DFT results

We ran DFT-PBEsol on InLa₂Pt₄Si₃ (space group P4̄m2) (+2% biaxial strain in the (001) plane) and found that its near-Fermi-level density of states (DOS, window half-width ≈ 0.2 eV) is 0.515 states/eV per atom, its E_strained − E_unstrained is 6.939 meV/atom and its average in-plane stress (tensile positive) is 2.626 GPa.